Calculations on a Zn atom (neighbours O at 1.92, 1.93, 2.03 and 2.06 Å; nearest metal In at 3.12 Å) in amorphous In-Zn oxide (In:Zn = 1:1) (defect-free, quenched sample 7) with r2SCAN ΔSCF (remark: not checked against measurements; a learned potential made the glass) yield a Zn 2p XPS binding energy shift vs. the mean over Zn atoms in the defect-free film of -0.07 eV.

Calculations on tetragonal (P42/nmc) Hf0.5Zr0.5O2 with Sc on 12.5% of the cation sites and compensating vacancies on 3.12% of the O sites (clamped to the polar phase's (111) plane at -2% biaxial strain, in its own lowest orientation, one quasi-random Hf14Zr14Sc4O62 cell) with DFT (PBEsol) (remark: the same calculation in r2SCAN+rVV10 missed its lab check; the polar phase is strongly distorted) yield a ΔE relative to the polar Pca2_1 film of -6.1 meV per formula unit.

With B3LYP-D4/C-PCM with no outer waters, we obtain for aqueous [Rh(NH3)(H2O)5]³⁺ (octahedral, singlet) a highest ν_harm of 3777 cm^-1.

With DD-PBE0 on HSE06 geometries, we obtain for F on O's site next to Si on Ge's site in alpha-quartz GeO2 (space group P3121) (charge 0, spin 1/2, about C1 symmetry, nucleus: Si with 1 F at 1.60 Å and 3 O at 1.60 to 1.62 Å, part of the defect, 3.58 Å from the atom with the most spin) (remark: this charge is never the stable one) a net unpaired spin inside the atomic Voronoi polyhedron of 0.001 electrons.

Calculations on H diffusing interstitially in pentatitanium trisilicide (Ti₅Si₃) (space group P6₃/mcm, no. 193) (at the highest saddle for diffusion in three dimensions, H next to 2 Si and 4 Ti) with r2SCAN meta-GGA yield a Bader charge on H of -0.75 e and a H Bader volume of 4.9 Å^3.

With DD-r2SCAN, we obtain for W on Hf's site next to a vacancy of Hf in monoclinic HfO2 (space group P21/c) (net spin 1 μB at charge +1 and 0 μB at charge 0, in a metastable form at charge 0) (remark: one charge is never the lowest (negative U); such values missed their lab check) a reorganization energy in charge state +1, from the optimized geometry of charge state 0 of 1.63 eV, a Huang-Rhys parameter for charge state +1, from the relaxed geometry of charge state 0 of 61, an accepting-mode phonon energy ħΩ for charge state +1, along the +1/0 configuration coordinate of 24 meV, a reorganization energy in charge state 0, from the optimized geometry of charge state +1 of 1.67 eV, a Huang-Rhys parameter for charge state 0, from the relaxed geometry of charge state +1 of 54 and an accepting-mode phonon energy ħΩ for charge state 0, along the +1/0 configuration coordinate of 27 meV.

Calculations on gaseous InCl2(NHtBu) (name: (tert-butylamido)dichloroindium) with G0W0@ωB97X-D3(BJ)//ωB97X-D3(BJ) (remark: not checked against measurements) yield an electron binding energy of occupied level 14, numbered downward from the highest with degenerate levels taken together of 18.7 eV, an electron binding energy of occupied level 15, numbered downward from the highest with degenerate levels taken together of 22.7 eV, an electron binding energy of occupied level 16, numbered downward from the highest with degenerate levels taken together of 23.9 eV, an electron binding energy of occupied level 17, numbered downward from the highest with degenerate levels taken together of 24.4 eV, an electron binding energy of occupied level 18, numbered downward from the highest with degenerate levels taken together of 25.6 eV and an electron binding energy of occupied level 19, numbered downward from the highest with degenerate levels taken together of 25.6 eV.

Calculations on gaseous Hf(NMe2)3(OSiH3) (name: tris(dimethylamido)(siloxo)hafnium) with binary-encounter-Bethe (BEB) theory on Hartree-Fock orbitals with an ωB97M-V threshold (remark: not checked against measurements) yield a Maxwellian electron-impact ionization rate coefficient at Te = 2 eV of 1.2e-15 m³/s, a Maxwellian electron-impact ionization rate coefficient at Te = 3 eV of 7.5e-15 m³/s, a Maxwellian electron-impact ionization rate coefficient at Te = 5 eV of 4.4e-14 m³/s and a Maxwellian electron-impact ionization rate coefficient at Te = 10 eV of 2.2e-13 m³/s.

With r2SCAN with a full core hole, we obtain for an O atom (neighbours Ga at 1.85 Å (which has 5 O), Ga at 2.05 Å (5 O), In at 2.18 Å (6 O), In at 2.29 Å (7 O)) in amorphous indium-gallium oxide (2:1 In:Ga) (defect-free, quenched sample 4, 1 eV broadening, energy scale calibrated to ZnO's measured peak) (remark: not checked against measurements; a learned potential made the glass) an O K-edge absorption intensity at the top of peak 1 of 2 (as a cross section) of 0.90 Mb and an oxygen K-edge photoabsorption cross section at peak 2 of 2 of 1.07 Mb.

With HSE06 on r2SCAN geometries, we obtain for AlP (F-43m) at a substitutional C doping level of 7.6×10²⁰ cm⁻³ (Al-site dopant fraction x = 3.12%) (periodic array of neutral dopants, at the undoped r2SCAN lattice, no spin-orbit coupling) (remark: not checked against measurements; other states lie between the host-like edges) a computed bandgap shift upon doping, measured between the host-like band edges of -0.026 eV and a computed eigenvalue gap between occupied and empty bands of the doped system on the k-mesh used of 0.179 eV.

With HISS, we obtain for the H_i defect in amorphous In-Ga-Sn-Zn oxide (In:Ga:Sn:Zn = 2:1:1:2) (145-atom sample no. 5, Fermi level at the conduction band minimum, against ½H2) (remark: a learned potential made the glass; not checked against measurements) a lowest defect formation energy over all sites, charge state +1 of -1.28 eV, a minimum formation energy across sites in the -1 charge state, excluding non-hydride configurations at -1 of 0.39 eV and an E_form at the most stable site (OH beside 2 trapped e⁻, q = -1) of -0.67 eV.

Calculations on scandium at the Σ13 (431)[1̄11] symmetric tilt boundary of body-centered cubic Mo (one solute atom per 1.01 nm²) with RPBE (remark: the same calculation in r2SCAN missed its lab check) yield a segregation energy at the most stable site, relative to a substitutional site in bulk Mo (negative = favorable segregation) of -0.69 eV.

Calculations on a neutral In atom on Al's site in adsorbate-free AlSb(110) (1.61 nm² cell) with rev-vdW-DF2//r2SCAN+rVV10 (remark: r2SCAN+rVV10 missed its lab check) yield a segregation energy from the 6th layer to the outermost layer, negative when segregation is favoured of -0.33 eV, a segregation energy from the sixth atomic layer to the second atomic layer, negative if favourable of -0.08 eV, a total-energy difference E_3rd layer − E_6th layer of -0.02 eV and a segregation energy from the sixth to the fourth atomic layer, negative if favourable of -0.01 eV.

With ωB97X-D3(BJ), we obtain for the gas-phase protolysis GaH2F + H2 → GaH3 + HF an entropy change of the reaction at 298 K and 1 bar of 8.3 J/(mol K) and a ΔZPE of reaction of 7.7 kJ/mol.

With HSE06 hybrid DFT, we obtain for a substitutional S atom (S_C) in diamond (carbon) (charge +1, spin 1/2, about C3v symmetry, nucleus: S with 4 C at 1.69 to 1.82 Å, part of the defect and with the most spin) a ³³S quadrupolar coupling constant CQ of 18.5 MHz, an electric field gradient asymmetry parameter of 0.00, a net unpaired spin inside the atomic Voronoi polyhedron of 0.371 electrons, a s-projected spin magnetization within the atom's PAW sphere of 0.015 electrons, a l = 1 component of the spin population in the atom's PAW sphere of 0.164 electrons and a d-projected spin magnetization within the atom's PAW sphere of 0.126 electrons.

Calculations on t-phase Hf₀.₅Zr₀.₅O₂ (P42/nmc) with 6.25% Ag (cation-site basis) and 4.69% compensating O vacancies (O-site basis) (stress-free, one quasi-random Hf15Zr15Ag2O61 cell) with r2SCAN+rVV10 (remark: the tetragonal cell is distorted, and is tetragonal only on average) yield a Bader charge of Ag (average) of 0.67 e, a Bader charge of Hf (average) of 2.73 e, a Bader charge of Zr (average) of 2.69 e and a Bader charge of O (average) of -1.35 e.

With RPBE, we obtain for Ru at the Σ13 (320) symmetric tilt grain boundary about [001] in fcc Cu (one solute atom per 0.69 nm²) (remark: the same calculation in r2SCAN missed its lab check) a segregation energy at the most stable site, relative to a substitutional site in bulk Cu (negative = favorable segregation) of -0.04 eV.

Calculations on aqueous Si-N acid hydrolysis of SiF₃-N(SiH₃)₂ (SiN cluster model) with H₃O⁺ (2 further explicit waters, etchant at 1 mol/L, associative path) with ωB97M-V/SMD//B3LYP-D4 (remark: this method missed its lab check) yield a ΔG of the reactant complex vs. separated reactants (25 °C) of 35.6 kJ/mol, a ΔG‡(TS1) vs. separated reactants (Si–O formation, 25 °C) of 61.5 kJ/mol, a G(first intermediate, adduct) − G(separated reactants) at 25 °C of 59.7 kJ/mol, a Gibbs energy ΔG of transition state 2 (transfer of hydrogen) relative to the infinitely separated reactants at 25 °C of 74.1 kJ/mol, a Gibbs energy ΔG of the 2nd intermediate (addition complex) relative to the infinitely separated reactants at 25 °C of 40.4 kJ/mol and a relative Gibbs energy of intermediate 3 (adduct, 25 °C, separated reactants = 0) of 32.1 kJ/mol.

With r2SCAN meta-GGA, we obtain for an O atom (bonded to 3 Ga; 3.96 Å from the defect) at an O vacancy with one H 4.1 Å away (charge -1; as H on metal; the missing O was bonded to 2 Ga and 1 Zn; the metals nearest to the vacant site are Zn at 1.3 Å, Ga at 1.4 Å, Ga at 2.5 Å, Ga at 3.3 Å and Ga at 3.7 Å) in amorphous gallium-zinc oxide (2:1 Ga:Zn) (remark: such values missed their lab check; a learned potential made the glass; metals trap two of the electrons; includes a lasting rearrangement of the glass) a ¹⁷O quadrupole coupling constant (C_Q) of 5.90 MHz and a quadrupolar asymmetry parameter ηQ of 0.36.

With r2SCAN meta-GGA, we obtain for the Ta-H pair (Ta_W–Hᵢ) in 2H-tungsten(IV) selenide (2H polytype, at the measured lattice, charge 0) an average Bader charge of 4 Se atoms 2.4 Å from the defect center of -0.58 e, an average Bader charge of 2 W atoms 2.5 Å from the defect center of 1.17 e, an average Bader charge of 2 Se atoms 3.3 Å from the defect center of -0.51 e, an average Bader charge of 2 Se atoms 3.4 Å from the defect center of -0.61 e, an average Bader charge of 2 W atoms 3.4 Å from the defect center of 1.06 e and an average Bader charge of 2 W atoms 4.2 Å from the defect center of 1.05 e.

Calculations on gaseous SiH(OH)3 (name: trihydroxysilane) with G0W0@ωB97X-D3(BJ)//ωB97X-D3(BJ) yield an electron binding energy of occupied level 1, numbered downward from the highest with degenerate levels taken together of 12.2 eV, an electron binding energy of occupied level 2, numbered downward from the highest with degenerate levels taken together of 12.3 eV, an electron binding energy of occupied level 3, numbered downward from the highest with degenerate levels taken together of 12.9 eV, an electron binding energy of occupied level 4, numbered downward from the highest with degenerate levels taken together of 13.4 eV, an electron binding energy of occupied level 5, numbered downward from the highest with degenerate levels taken together of 13.8 eV and an electron binding energy of occupied level 6, numbered downward from the highest with degenerate levels taken together of 14.5 eV.

With DFT (PBEsol), we obtain for the band of the O-H stretch of hydrogen-bonded OH bonded to Si (the higher in wavenumber of 2 such; one mode per cell) at the reacting site after the step O-H* + Mo(NMe2)4 → O-Mo(NMe2)3* + HNMe2 on hydroxylated α-cristobalite SiO₂(101) (single silanols, 4.9 OH/nm²) (1.6 nm² cell) (remark: not checked against measurements; the product may have lower forms; rough, from few k-points) an integrated IR absorption intensity per cell, summed over both in-plane polarisations of 980 km/mol.

Calculations on an O atom (bonded to 4 Zn; 3.44 Å from the defect) at interstitial H (charge -1; as H on metal; nearest metals Zn at 1.7 Å, Zn at 1.8 Å, Zn at 2.9 Å, Zn at 3.0 Å and Ga at 3.1 Å) in amorphous gallium-zinc oxide (1:5 Ga:Zn) with r2SCAN meta-GGA (remark: such values missed their lab check; a learned potential made the glass; usually not the lowest form at this charge) yield a ¹⁷O quadrupole coupling constant (C_Q) of 2.58 MHz and a quadrupolar asymmetry parameter ηQ of 0.27.

Calculations on the second intermediate in the aqueous cleavage of the W-O bond of WO2(OH)-OWO2OH (a cluster model of WO3) by two HF (3 further explicit waters, etchant at 1 mol/L, its parts already together, a path on which the metal first binds the new group; at this point: with the bond whole and a new group other than water on the metal) with ωB97M-V/SMD//B3LYP-D4 yield a W–O(leaving group) Wiberg bond index of 0.27.

Calculations on Cl elimination from adsorbed RhCl₃ to adsorbed RhCl₂ on Si-terminated RhSi(011) (MnP-type, lattice axes b < a < c) carrying 20.2 Rh/nm² (1.58 nm² cell) with rev-vdW-DF2 (remark: this method missed its lab check on clean surfaces' barriers; the saddle is mainly another motion than the bond's breaking; the clean surface's value is doubtful) yield a change in transition-state energy from the clean surface, with both energies relative to the gas of -1.61 eV.

Calculations on an interstitial N2 molecule in amorphous In-Ga-Zn oxide (In:Ga:Zn = 2:1:3) (mean over sites beside voids) with HISS + transition-state theory with r2SCAN prefactors (remark: a learned potential made the glass; not checked against measurements; a lower hop is often missed; one hop doesn't show how mobile it is) yield a log10 k for the minimum-barrier hop of N₂ to a new site (k in s⁻¹), q = 0, at 100 °C of -11.2, a log10 k for the minimum-barrier hop of N₂ to a new site (k in s⁻¹), q = 0, at 250 °C of -4.3 and a log10 k for the minimum-barrier hop of N₂ to a new site (k in s⁻¹), q = 0, at 400 °C of -0.6.

With harmonic transition-state theory on optB88-vdW//rev-vdW-DF2, we obtain for the splitting of surface-bound SiCl₄ into adsorbed SiCl₃ and one chlorine adatom on the silicon-terminated (101̄2) face of TaSi₂ precovered with 17.7 tantalum atoms per square nanometer (1.53 nm² cell) (remark: the same calculation in rev-vdW-DF2 missed its lab check on clean surfaces' barriers; the layer has a lower arrangement that the search missed; the surface itself rearranges; the path may rise further; only an estimate, as no saddle converged; may be too fast, as any rise to the separated fragments isn't counted; further bonds break past the saddle) a log10 of the fraction of gas-phase collisions with the surface that lead to reaction at 300 °C of 0.0.

Calculations on a Ta substitutional on Hf (Ta_Hf) in hafnium zirconate (HfZrO₄) (space group Pc, no. 7) (net spin 0 μB at charge +1 and 1 μB at charge 0) with HSE06 hybrid DFT (remark: from an extrapolated curve; such barriers missed their lab check, and real ones can be far lower) yield a classical thermal barrier for electron capture from the 1D configuration-coordinate model, starting charge state +1 of 0.01 eV.

With PBEsol ΔSCF on r2SCAN geometries, we obtain for interstitial Ag in 4H-SiC (space group P63mc) (4H polytype, charge +1, atom: Ag with 6 C at 2.11 to 2.52 Å and 6 Si at 2.26 to 2.45 Å, part of the defect) (remark: such values missed their lab check, which had only other elements) an Ag 3d core-level shift with respect to Ag_Si in the -3 charge state of 3.94 eV.

With RPBE on r2SCAN+rVV10 geometries, we obtain for a short-circuited metal-insulator-metal stack (metal: Pt(111), insulator: wurtzite Al₀.₆₇Sc₀.₃₃N(0001)) (8 cation planes thick, ordered alloy with zigzag chains of the rarer cation, fcc Pt strained to fit the film, single domain, with 1/3 O added for each outermost cation at its top interface) (remark: not checked against measurements; an interface reacted; such voltages were far off in lab checks, mostly with the wrong sign) a built-in voltage (ΦBn,top − ΦBn,bottom)/q at D = 0 of -0.65 V.

Calculations on the reaction Rh(acac)(CO)2* + H* → Rh(CO)2* + Hacac* on Rh(211) precovered with 11.2 H per nm² (1.78 nm² cell, Hacac: acetylacetone (enol), acac: acetylacetonate) with harmonic transition-state theory on r2SCAN+rVV10//rev-vdW-DF2 (remark: the same calculation in rev-vdW-DF2 missed its lab check on clean surfaces' barriers; the barrier may be too low, as DFT didn't follow the whole path; DFT didn't follow the whole path; the slab's lower magnetic state isn't used; may be too fast, as any rise to the separated fragments isn't counted) yield a log10(kf/s⁻¹) at 200 °C, per site at unit coverages of 7.8, a log10(kf/s⁻¹) at 300 °C, per site at unit coverages of 8.8 and a log10(kf/s⁻¹) at 400 °C, per site at unit coverages of 9.5.

Calculations on a Zn atom (bonded to 4 O; 3.44 Å from the defect) at an O vacancy holding two H (charge 0; as two H on metals; the missing O was bonded to 4 Zn; nearest metals Zn at 1.6 Å, Zn at 1.8 Å, Zn at 2.3 Å, Zn at 2.6 Å and Zn at 3.4 Å) in amorphous gallium-zinc oxide (1:2 Ga:Zn) with r2SCAN meta-GGA (remark: such values missed their lab check; a learned potential made the glass) yield a ⁶⁷Zn quadrupole coupling C_Q (eQV_zz/h) of 27.4 MHz and a quadrupolar asymmetry parameter ηQ of 0.41.